Relaxed structures from a DFT study of TiSi2 (P6222); C40 structure, in shear on (0001) along [-12-10]

They can include metastable forms, forms that only their symmetry keeps from distorting, and reference structures, such as a clean host or a free molecule. Many lattices were held, and may come from another functional.

The crystal (TiSi2), relaxed in r2SCAN with its shear strain held at 1.4% and its other strains free:
{"group": "C2", "cell": {"a": 4.706, "b": 8.152, "c": 6.559, "beta": 90.8}, "sites": [["Si", "2b", 0, 0.1604, 0.5], ["Si", "2b", 0, 0.8373, 0.5], ["Si", "4c", 0.2406, 0.0813, 0.1665], ["Si", "4c", 0.244, 0.9198, 0.8332], ["Ti", "2b", 0, 0.4989, 0.5], ["Ti", "4c", 0.2484, 0.7505, 0.1666]]}

The crystal (TiSi2), relaxed in r2SCAN with its shear strain held at 3.5% and its other strains free:
{"group": "C2", "cell": {"a": 4.705, "b": 8.154, "c": 6.563, "beta": 92.0}, "sites": [["Si", "2b", 0, 0.1586, 0.5], ["Si", "2b", 0, 0.8355, 0.5], ["Si", "4c", 0.2381, 0.0823, 0.1663], ["Si", "4c", 0.2469, 0.9207, 0.8331], ["Ti", "2b", 0, 0.4973, 0.5], ["Ti", "4c", 0.2459, 0.7514, 0.1665]]}

The crystal (TiSi2), relaxed in r2SCAN with its shear strain held at 7% and its other strains free:
{"group": "C2", "cell": {"a": 4.702, "b": 8.162, "c": 6.573, "beta": 94.01}, "sites": [["Si", "2a", 0, 0.1559, 0], ["Si", "2a", 0, 0.8324, 0], ["Si", "4c", 0.2344, 0.0839, 0.6658], ["Si", "4c", 0.2479, 0.422, 0.667], ["Ti", "2a", 0, 0.4944, 0], ["Ti", "4c", 0.2417, 0.7527, 0.6662]]}

The crystal (TiSi2), relaxed in r2SCAN with its shear strain held at 10.5% and its other strains free:
{"group": "C2", "cell": {"a": 4.695, "b": 8.179, "c": 6.587, "beta": 96.0}, "sites": [["Si", "2b", 0, 0.1535, 0.5], ["Si", "2b", 0, 0.8291, 0.5], ["Si", "4c", 0.2314, 0.0859, 0.1649], ["Si", "4c", 0.2421, 0.4233, 0.1673], ["Ti", "2b", 0, 0.4913, 0.5], ["Ti", "4c", 0.2366, 0.7537, 0.1656]]}

The crystal (TiSi2), relaxed in r2SCAN with its shear strain held at 14% and its other strains free:
{"group": "C2", "cell": {"a": 4.688, "b": 8.204, "c": 6.604, "beta": 97.99}, "sites": [["Si", "2b", 0, 0.1518, 0.5], ["Si", "2b", 0, 0.8253, 0.5], ["Si", "4c", 0.2282, 0.0884, 0.1638], ["Si", "4c", 0.2351, 0.4244, 0.1676], ["Ti", "2b", 0, 0.4884, 0.5], ["Ti", "4c", 0.2304, 0.7545, 0.1647]]}

The crystal (TiSi2), relaxed in r2SCAN with its shear strain held at 17.5% and its other strains free:
{"group": "C2", "cell": {"a": 4.685, "b": 8.232, "c": 6.621, "beta": 99.98}, "sites": [["Si", "2a", 0, 0.1506, 0], ["Si", "2a", 0, 0.8207, 0], ["Si", "4c", 0.2247, 0.0916, 0.6628], ["Si", "4c", 0.2274, 0.4251, 0.668], ["Ti", "2a", 0, 0.4855, 0], ["Ti", "4c", 0.2241, 0.7549, 0.6639]]}

The crystal (TiSi2), relaxed in r2SCAN with its shear strain held at 21% and its other strains free:
{"group": "C2", "cell": {"a": 4.684, "b": 8.248, "c": 6.66, "beta": 101.94}, "sites": [["Si", "2b", 0, 0.1491, 0.5], ["Si", "2b", 0, 0.8161, 0.5], ["Si", "4c", 0.2214, 0.4258, 0.1681], ["Si", "4c", 0.2222, 0.095, 0.1629], ["Ti", "2b", 0, 0.4825, 0.5], ["Ti", "4c", 0.2188, 0.7553, 0.1635]]}

The crystal (TiSi2), relaxed in r2SCAN with its shear strain held at 24.5% and its other strains free:
{"group": "C2", "cell": {"a": 4.687, "b": 8.248, "c": 6.725, "beta": 103.83}, "sites": [["Si", "2b", 0, 0.1468, 0.5], ["Si", "2b", 0, 0.813, 0.5], ["Si", "4c", 0.2166, 0.4265, 0.1676], ["Si", "4c", 0.2196, 0.0979, 0.1637], ["Ti", "2b", 0, 0.4799, 0.5], ["Ti", "4c", 0.2143, 0.7558, 0.1645]]}

The crystal (TiSi2), relaxed in r2SCAN with its shear strain held at 31.5% and its other strains free:
{"group": "C2", "cell": {"a": 4.757, "b": 8.208, "c": 6.906, "beta": 107.41}, "sites": [["Si", "2a", 0, 0.1397, 0], ["Si", "2a", 0, 0.8151, 0], ["Si", "4c", 0.1878, 0.419, 0.6655], ["Si", "4c", 0.1922, 0.1073, 0.6679], ["Ti", "2a", 0, 0.4804, 0], ["Ti", "4c", 0.1909, 0.7561, 0.676]]}

The crystal (TiSi2), relaxed in r2SCAN with its shear strain held at 29.75% and its other strains free:
{"group": "C2", "cell": {"a": 4.739, "b": 8.217, "c": 6.847, "beta": 106.56}, "sites": [["Si", "2b", 0, 0.1419, 0.5], ["Si", "2b", 0, 0.8143, 0.5], ["Si", "4c", 0.1964, 0.421, 0.1655], ["Si", "4c", 0.2014, 0.1053, 0.1663], ["Ti", "2b", 0, 0.4796, 0.5], ["Ti", "4c", 0.1973, 0.7558, 0.1723]]}

The crystal (TiSi2), relaxed in r2SCAN with its shear strain held at 28.88% and its other strains free:
{"group": "C2", "cell": {"a": 4.726, "b": 8.224, "c": 6.82, "beta": 106.13}, "sites": [["Si", "2b", 0, 0.143, 0.5], ["Si", "2b", 0, 0.8136, 0.5], ["Si", "4c", 0.202, 0.423, 0.1662], ["Si", "4c", 0.2077, 0.1032, 0.1649], ["Ti", "2b", 0, 0.4791, 0.5], ["Ti", "4c", 0.2019, 0.756, 0.1701]]}

The crystal (TiSi2), relaxed in r2SCAN with its shear strain held at 28% and its other strains free:
{"group": "C2", "cell": {"a": 4.714, "b": 8.232, "c": 6.799, "beta": 105.67}, "sites": [["Si", "2a", 0, 0.1438, 0], ["Si", "2a", 0, 0.8133, 0], ["Si", "4c", 0.2059, 0.4241, 0.6665], ["Si", "4c", 0.211, 0.102, 0.6647], ["Ti", "2a", 0, 0.4789, 0], ["Ti", "4c", 0.2051, 0.7559, 0.6686]]}

The crystal (TiSi2), relaxed in r2SCAN with its shear strain held at 27.04% and its other strains free:
{"group": "C2", "cell": {"a": 4.704, "b": 8.238, "c": 6.777, "beta": 105.17}, "sites": [["Si", "2a", 0, 0.1448, 0], ["Si", "2a", 0, 0.813, 0], ["Si", "4c", 0.2098, 0.4252, 0.6669], ["Si", "4c", 0.2146, 0.1004, 0.6641], ["Ti", "2a", 0, 0.479, 0], ["Ti", "4c", 0.2084, 0.756, 0.6671]]}

The crystal (TiSi2), relaxed in PBEsol with its shear strain held at 1.4% and its other strains free:
{"group": "C2", "cell": {"a": 4.687, "b": 8.118, "c": 6.545, "beta": 90.8}, "sites": [["Si", "2b", 0, 0.1615, 0.5], ["Si", "2b", 0, 0.836, 0.5], ["Si", "4c", 0.2423, 0.082, 0.1666], ["Si", "4c", 0.246, 0.9192, 0.8332], ["Ti", "2b", 0, 0.4989, 0.5], ["Ti", "4c", 0.2483, 0.7506, 0.1666]]}

The crystal (TiSi2), relaxed in PBEsol with its shear strain held at 3.5% and its other strains free:
{"group": "C2", "cell": {"a": 4.685, "b": 8.121, "c": 6.548, "beta": 92.0}, "sites": [["Si", "2b", 0, 0.1597, 0.5], ["Si", "2b", 0, 0.8341, 0.5], ["Si", "4c", 0.2396, 0.083, 0.1664], ["Si", "4c", 0.2489, 0.9202, 0.8331], ["Ti", "2b", 0, 0.4971, 0.5], ["Ti", "4c", 0.2457, 0.7514, 0.1665]]}

The crystal (TiSi2), relaxed in PBEsol with its shear strain held at 7% and its other strains free:
{"group": "C2", "cell": {"a": 4.683, "b": 8.129, "c": 6.557, "beta": 94.01}, "sites": [["Si", "2b", 0, 0.1568, 0.5], ["Si", "2b", 0, 0.8308, 0.5], ["Si", "4c", 0.2356, 0.0848, 0.166], ["Si", "4c", 0.2458, 0.4217, 0.167], ["Ti", "2b", 0, 0.4941, 0.5], ["Ti", "4c", 0.2413, 0.7527, 0.1661]]}

The crystal (TiSi2), relaxed in PBEsol with its shear strain held at 10.5% and its other strains free:
{"group": "C2", "cell": {"a": 4.677, "b": 8.146, "c": 6.571, "beta": 96.0}, "sites": [["Si", "2b", 0, 0.1541, 0.5], ["Si", "2b", 0, 0.8273, 0.5], ["Si", "4c", 0.2322, 0.0869, 0.1654], ["Si", "4c", 0.24, 0.4231, 0.1672], ["Ti", "2b", 0, 0.4909, 0.5], ["Ti", "4c", 0.2363, 0.7538, 0.1655]]}

The crystal (TiSi2), relaxed in PBEsol with its shear strain held at 14% and its other strains free:
{"group": "C2", "cell": {"a": 4.673, "b": 8.172, "c": 6.585, "beta": 98.0}, "sites": [["Si", "2b", 0, 0.1522, 0.5], ["Si", "2b", 0, 0.8233, 0.5], ["Si", "4c", 0.2286, 0.0895, 0.1647], ["Si", "4c", 0.2333, 0.4242, 0.1675], ["Ti", "2b", 0, 0.4878, 0.5], ["Ti", "4c", 0.23, 0.7546, 0.1645]]}

The crystal (TiSi2), relaxed in PBEsol with its shear strain held at 17.5% and its other strains free:
{"group": "C2", "cell": {"a": 4.671, "b": 8.2, "c": 6.603, "beta": 99.99}, "sites": [["Si", "2b", 0, 0.1506, 0.5], ["Si", "2b", 0, 0.8186, 0.5], ["Si", "4c", 0.225, 0.0928, 0.164], ["Si", "4c", 0.226, 0.4251, 0.1679], ["Ti", "2b", 0, 0.4847, 0.5], ["Ti", "4c", 0.2239, 0.7551, 0.1636]]}

The crystal (TiSi2), relaxed in PBEsol with its shear strain held at 21% and its other strains free:
{"group": "C2", "cell": {"a": 4.671, "b": 8.214, "c": 6.644, "beta": 101.94}, "sites": [["Si", "2b", 0, 0.1487, 0.5], ["Si", "2b", 0, 0.8144, 0.5], ["Si", "4c", 0.2204, 0.426, 0.168], ["Si", "4c", 0.2221, 0.096, 0.1643], ["Ti", "2b", 0, 0.4817, 0.5], ["Ti", "4c", 0.2184, 0.7556, 0.1634]]}

The crystal (TiSi2), relaxed in PBEsol with its shear strain held at 24.5% and its other strains free:
{"group": "C2", "cell": {"a": 4.675, "b": 8.212, "c": 6.709, "beta": 103.83}, "sites": [["Si", "2b", 0, 0.1463, 0.5], ["Si", "2b", 0, 0.8116, 0.5], ["Si", "4c", 0.2158, 0.4267, 0.1676], ["Si", "4c", 0.2192, 0.0988, 0.165], ["Ti", "2b", 0, 0.479, 0.5], ["Ti", "4c", 0.2138, 0.7561, 0.1643]]}

The crystal (TiSi2), relaxed in PBEsol with its shear strain held at 31.5% and its other strains free:
{"group": "C2", "cell": {"a": 4.734, "b": 8.162, "c": 6.88, "beta": 107.43}, "sites": [["Si", "2a", 0, 0.1396, 0], ["Si", "2a", 0, 0.8118, 0], ["Si", "4c", 0.1924, 0.4224, 0.6663], ["Si", "4c", 0.1972, 0.106, 0.6676], ["Ti", "2a", 0, 0.4778, 0], ["Ti", "4c", 0.1932, 0.757, 0.6733]]}

The crystal (TiSi2), relaxed in PBEsol with its shear strain held at 29.75% and its other strains free:
{"group": "C2", "cell": {"a": 4.712, "b": 8.186, "c": 6.825, "beta": 106.57}, "sites": [["Si", "2b", 0, 0.1418, 0.5], ["Si", "2b", 0, 0.8107, 0.5], ["Si", "4c", 0.2026, 0.4247, 0.1667], ["Si", "4c", 0.2085, 0.1036, 0.1654], ["Ti", "2b", 0, 0.4772, 0.5], ["Ti", "4c", 0.2017, 0.7569, 0.1694]]}

The crystal (TiSi2), relaxed in PBEsol with its shear strain held at 28% and its other strains free:
{"group": "C2", "cell": {"a": 4.696, "b": 8.199, "c": 6.784, "beta": 105.67}, "sites": [["Si", "2a", 0, 0.1434, 0], ["Si", "2a", 0, 0.811, 0], ["Si", "4c", 0.2077, 0.4255, 0.6669], ["Si", "4c", 0.2129, 0.102, 0.6654], ["Ti", "2a", 0, 0.4776, 0], ["Ti", "4c", 0.2063, 0.7565, 0.6674]]}

The crystal (TiSi2), relaxed in RPBE with its shear strain held at 1.4% and its other strains free:
{"group": "C2", "cell": {"a": 4.756, "b": 8.238, "c": 6.627, "beta": 90.8}, "sites": [["Si", "2a", 0, 0.1608, 0], ["Si", "2a", 0, 0.837, 0], ["Si", "4c", 0.2412, 0.0815, 0.6665], ["Si", "4c", 0.2446, 0.9196, 0.3332], ["Ti", "2a", 0, 0.4989, 0], ["Ti", "4c", 0.2483, 0.7506, 0.6666]]}

The crystal (TiSi2), relaxed in RPBE with its shear strain held at 3.5% and its other strains free:
{"group": "C2", "cell": {"a": 4.755, "b": 8.24, "c": 6.63, "beta": 92.0}, "sites": [["Si", "2b", 0, 0.159, 0.5], ["Si", "2b", 0, 0.8351, 0.5], ["Si", "4c", 0.2386, 0.0825, 0.1663], ["Si", "4c", 0.2474, 0.9205, 0.8331], ["Ti", "2b", 0, 0.4972, 0.5], ["Ti", "4c", 0.2458, 0.7514, 0.1665]]}

The crystal (TiSi2), relaxed in RPBE with its shear strain held at 7% and its other strains free:
{"group": "C2", "cell": {"a": 4.751, "b": 8.248, "c": 6.642, "beta": 94.0}, "sites": [["Si", "2b", 0, 0.1563, 0.5], ["Si", "2b", 0, 0.8321, 0.5], ["Si", "4c", 0.235, 0.0842, 0.1659], ["Si", "4c", 0.2476, 0.4219, 0.167], ["Ti", "2b", 0, 0.4943, 0.5], ["Ti", "4c", 0.2417, 0.7526, 0.1662]]}

The crystal (TiSi2), relaxed in RPBE with its shear strain held at 10.5% and its other strains free:
{"group": "C2", "cell": {"a": 4.747, "b": 8.265, "c": 6.657, "beta": 96.0}, "sites": [["Si", "2a", 0, 0.1538, 0], ["Si", "2a", 0, 0.8287, 0], ["Si", "4c", 0.232, 0.0862, 0.6652], ["Si", "4c", 0.242, 0.4231, 0.6672], ["Ti", "2a", 0, 0.4912, 0], ["Ti", "4c", 0.2368, 0.7538, 0.6657]]}

The crystal (TiSi2), relaxed in RPBE with its shear strain held at 14% and its other strains free:
{"group": "C2", "cell": {"a": 4.742, "b": 8.289, "c": 6.676, "beta": 97.99}, "sites": [["Si", "2b", 0, 0.1519, 0.5], ["Si", "2b", 0, 0.825, 0.5], ["Si", "4c", 0.229, 0.0888, 0.1644], ["Si", "4c", 0.2353, 0.4241, 0.1674], ["Ti", "2b", 0, 0.4882, 0.5], ["Ti", "4c", 0.2308, 0.7545, 0.1649]]}

The crystal (TiSi2), relaxed in RPBE with its shear strain held at 17.5% and its other strains free:
{"group": "C2", "cell": {"a": 4.741, "b": 8.319, "c": 6.696, "beta": 99.97}, "sites": [["Si", "2b", 0, 0.1506, 0.5], ["Si", "2b", 0, 0.8205, 0.5], ["Si", "4c", 0.2257, 0.0921, 0.1635], ["Si", "4c", 0.228, 0.4248, 0.1678], ["Ti", "2b", 0, 0.4852, 0.5], ["Ti", "4c", 0.2247, 0.7549, 0.1641]]}

The crystal (TiSi2), relaxed in RPBE with its shear strain held at 21% and its other strains free:
{"group": "C2", "cell": {"a": 4.743, "b": 8.337, "c": 6.735, "beta": 101.92}, "sites": [["Si", "2a", 0, 0.1492, 0], ["Si", "2a", 0, 0.816, 0], ["Si", "4c", 0.2217, 0.4254, 0.6679], ["Si", "4c", 0.2228, 0.0956, 0.6635], ["Ti", "2a", 0, 0.4823, 0], ["Ti", "4c", 0.2192, 0.7553, 0.664]]}

The crystal (TiSi2), relaxed in RPBE with its shear strain held at 24.5% and its other strains free:
{"group": "C2", "cell": {"a": 4.748, "b": 8.337, "c": 6.802, "beta": 103.81}, "sites": [["Si", "2b", 0, 0.147, 0.5], ["Si", "2b", 0, 0.8133, 0.5], ["Si", "4c", 0.2161, 0.4257, 0.1672], ["Si", "4c", 0.2192, 0.0987, 0.1644], ["Ti", "2b", 0, 0.4799, 0.5], ["Ti", "4c", 0.2139, 0.7556, 0.1652]]}

The crystal (TiSi2), relaxed in RPBE with its shear strain held at 28% and its other strains free:
{"group": "C2", "cell": {"a": 4.777, "b": 8.321, "c": 6.877, "beta": 105.65}, "sites": [["Si", "2b", 0, 0.1439, 0.5], ["Si", "2b", 0, 0.8139, 0.5], ["Si", "4c", 0.2042, 0.423, 0.1662], ["Si", "4c", 0.2092, 0.1027, 0.1647], ["Ti", "2b", 0, 0.4795, 0.5], ["Ti", "4c", 0.2034, 0.7556, 0.1697]]}

The crystal (TiSi2), relaxed in RPBE with its shear strain held at 31.5% and its other strains free:
{"group": "C2", "cell": {"a": 4.814, "b": 8.293, "c": 6.993, "beta": 107.37}, "sites": [["Si", "2a", 0, 0.1394, 0], ["Si", "2a", 0, 0.8162, 0], ["Si", "4c", 0.1862, 0.4183, 0.6649], ["Si", "4c", 0.1895, 0.1076, 0.6685], ["Ti", "2a", 0, 0.4811, 0], ["Ti", "4c", 0.1891, 0.7558, 0.6773]]}

The crystal (TiSi2), relaxed in RPBE with its shear strain held at 29.75% and its other strains free:
{"group": "C2", "cell": {"a": 4.8, "b": 8.305, "c": 6.932, "beta": 106.52}, "sites": [["Si", "2a", 0, 0.1418, 0], ["Si", "2a", 0, 0.8155, 0], ["Si", "4c", 0.1944, 0.4198, 0.6649], ["Si", "4c", 0.1986, 0.106, 0.6669], ["Ti", "2a", 0, 0.4803, 0], ["Ti", "4c", 0.1955, 0.7554, 0.6738]]}

The crystal (TiSi2), relaxed in RPBE with its shear strain held at 28.88% and its other strains free:
{"group": "C2", "cell": {"a": 4.79, "b": 8.312, "c": 6.902, "beta": 106.1}, "sites": [["Si", "2a", 0, 0.1428, 0], ["Si", "2a", 0, 0.815, 0], ["Si", "4c", 0.1992, 0.4213, 0.6653], ["Si", "4c", 0.2041, 0.1044, 0.6657], ["Ti", "2a", 0, 0.4799, 0], ["Ti", "4c", 0.1994, 0.7554, 0.6717]]}

The crystal (TiSi2), relaxed in RPBE with its shear strain held at 26.73% and its other strains free:
{"group": "C2", "cell": {"a": 4.765, "b": 8.327, "c": 6.849, "beta": 104.99}, "sites": [["Si", "2b", 0, 0.145, 0.5], ["Si", "2b", 0, 0.814, 0.5], ["Si", "4c", 0.2086, 0.424, 0.1663], ["Si", "4c", 0.2132, 0.1012, 0.1647], ["Ti", "2b", 0, 0.4796, 0.5], ["Ti", "4c", 0.2075, 0.7555, 0.168]]}
